compound & functional & remark & r(I···Si) of the scissile bond in the transition structure [Å] & magnitude of the imaginary vibrational wavenumber at the saddle point, slab kept rigid [cm^-1] & Q$_{ads}$^TS (Bader, net) [e] & ΔE$_{ZPE}$‡ for the forward reaction [eV] \\
\hline
the reaction SiH2I2* → SiH2I* + I* on Si/Ti-terminated Ti5Si3(0001) & rev-vdW-DF2 & the program warned about an electronic state; it probably has a faster way to split & 4.20 & 41 & -1.19 & -0.01 \\